First-principles data

crystal & symmetry & system & method & remark & result \\
\hline
Pb$_2$Sn$_2$TeS$_3$ & P4/mmm & - & r2SCAN & doubtful: the cell and its end members may not have kept one structure & energy of mixing ΔE$_{mix}$ (reference states: PbSnS$_2$ and PbSnTe$_2$, both in space group P4/mmm) 85.14 meV/atom \\
Co$_2$CuAl$_3$ & P4/mmm & - & PBEsol & - & electronic density of states near the Fermi level (within about 0.2 eV) 0.399 states/eV per atom; G$_H$ 100.5 GPa; isotropic Young's modulus in the Voigt–Reuss–Hill (VRH) scheme 251.7 GPa; elastic stiffness c11 276.3 GPa; elastic stiffness c12 118.3 GPa; elastic stiffness c13 127.7 GPa \\
MgZn2S2Te & P3m1 & neutral Mg vacancy, 54-atom cell & LC-ωPBE & doubtful: the k-mesh, or the interpolation on it, may be too coarse & calculated largest energy gap near the Fermi level 3.639 eV; calculated highest occupied to lowest unoccupied eigenvalue gap 3.639 eV; net spin magnetization integrated over the cell 2 μB; maximum local spin moment 0.214 μB \\
Sr$_2$CuNiGeSi & Pmm2 & - & PBEsol & doubtful: it relaxed to a cell whose proportions differ from the given one's by over 8% & average volume per atom 22.2 Å3/atom \\
Ba$_2$In$_2$O$_5$(001) slab & C2/m & 17.8 Å thick film & HSE06 & - & ionization potential 5.69 eV \\
Cs$_2$Ni$_3$Te$_4$(110) slab & Fmmm & 11.4 Å thick film & r2SCAN & - & nearest-neighbor distance averaged over all atoms 2.755 Å; z$_{max}$ − z$_{min}$ of the slab's atomic positions 9.970 Å; closest atom–atom distance 2.315 Å \\
KAsF$_6$(010) slab & C2/m & 3.8 Å thick film & LDA & doubtful: it includes the strain energy of another functional's geometry & specific surface energy 0.13 J/m2 \\
LaZn2Ga2 & Fmmm & - & r2SCAN & - & electronic density of states near the Fermi level (within about 0.4 eV) 0.322 states/eV per atom \\
LaYTaNbO$_8$ & C2 & - & r2SCAN & - & average volume per atom 13.1 Å3/atom \\
delafossite CuGaO$_2$ & R-3m & ruthenium incorporated on the gallium sublattice, 14.3% Ru substitution & PBEsol & - & net spin magnetization integrated over the cell 1 μB; maximum local spin moment 0.756 μB \\
GaAlSSe$_2$ & Cc & - & HSE06 & - & calculated bandgap 3.23 eV \\
Ni2Ge & P63/mmc & Be substituting for Ni (14-fold site), 1 in 24 & MACE-MPA-0 (machine-learned potential) & - & substitutional energy 0.25 eV \\
CaPb$_3$Ag$_4$Bi$_4$ & Cm & - & HSE06 & doubtful: it includes the strain energy of another functional's geometry & energy of mixing ΔE$_{mix}$ (reference states: CaAgBi and PbAgBi, both in space group P63mc) 12.71 meV/atom \\
Ca$_2$MnI$_6$ & P-31m & freestanding sheet, 2-layer-thick film & LDA & - & maximum local spin moment 4.290 μB \\
Au$_3$Sn$_2$Bi$_2$(110) slab & C2/m & 4.0 Å thick film & r²SCAN+SOC & doubtful: it includes the strain energy of another functional's geometry & specific surface energy 0.47 J/m2 \\
Zr5CN4 & Immm & - & r²SCAN+D3(BJ)-ATM & - & calculated bandgap 0.00 eV \\
delta-WC & - & scandium incorporated on the tungsten sublattice, site fraction 1/18 & HSE06 & - & electronic density of states near the Fermi level (within about 0.4 eV) 0.215 states/eV per atom \\
Ru$_6$CoCuAl$_8$ & P4/mmm & iron incorporated on the cobalt sublattice, site fraction 1/4 & MACE-MPA-0 (machine-learned potential) & - & substitutional energy 0.49 eV \\
TaAu$_5$(110) slab & P4/mmm & 4.1 Å thick film & LDA & - & electronic density of states near the Fermi level (within about 0.2 eV) 0.578 states/eV per atom \\
ZrFe & Pm-3m & - & BEEF-vdW & - & electronic density of states near the Fermi level (within about 0.4 eV) 0.692 states/eV per atom \\
Pb2CdSnSe4 & R3m & (11-20) surface, 4.2 Å film & SG4 & - & EA 3.30 eV \\
YbGa(110) slab & Pm-3m & 12.4 Å thick film & HSE06 & - & electronic density of states near the Fermi level (within about 0.2 eV) 0.329 states/eV per atom \\
Ca$_6$NbO$_8$ & I4/mmm & neutral niobium self-interstitial, 30-atom cell, μ$_i$ = μ$_i$(pure element) & PBEsol & - & formation enthalpy 3.75 eV \\
FeCo$_5$(010) slab & Cmmm & 10.5 Å thick film & HSE06 & - & total magnetic moment per atom 2.07 μB/atom \\
TaRhNiZn & I-4m2 & - & PET-OMat-S (machine-learned potential) & - & bulk elastic modulus 199 GPa \\
RuIr(110) slab & I4$_1$/amd & 6.7 Å thick film & LDA & - & calculated bandgap 0.00 eV \\
Sb$_2$Se$_2$Te & R3m & lead incorporated on the antimony sublattice (next to 6 Se), site fraction 1/14 & MACE-MPA-0+D3(BJ) (machine-learned potential) & - & substitutional energy -0.49 eV \\
ScSbO$_4$ & I4$_1$md & neutral vacancy on the antimony sublattice, 24-atom host supercell & GW (G₀W₀@r²SCAN) & - & calculated largest energy gap near the Fermi level 1.079 eV; calculated highest occupied to lowest unoccupied eigenvalue gap 0.988 eV \\
Nb$_4$CoIr$_3$ & Pm & - & MACE-MPA-0 (machine-learned potential) & - & average volume per atom 15.8 Å3/atom \\
Nb$_3$VRh$_4$In$_2$ & Amm2 & - & PET-MAD-S 1.6 (machine-learned potential) & - & formation energy per atom -0.43 eV atom⁻¹ \\
PtNi5 & P4/mmm & (110) surface, 3.6 Å film & HSE06 & doubtful: the run may have ended in a false, metastable or unconverged electronic or spin state & workfunction 4.83 eV \\
hexagonal Gd2O2S & P-3m1 & (11-20) surface, 5.7 Å film & PBEsol & - & nearest-neighbor distance averaged over all atoms 2.321 Å; z$_{max}$ − z$_{min}$ of the slab's atomic positions 4.006 Å; closest atom–atom distance 2.166 Å \\